First-principles data

Al1 Ga1 In1 O6 Sc1 (space group No. 146)
functional: DFT (r2SCAN)
remark: doubtful: it includes the strain energy of another functional's geometry
energy of mixing from ScInGa2O6 and ScInAl2O6 in the R3 structure: -0.311 meV/atom